Calculated properties

formula	symmetry	case	functional	specific surface energy [J/m^2]
MoBO3	R-3c	(01-12) surface	r2SCAN	1.5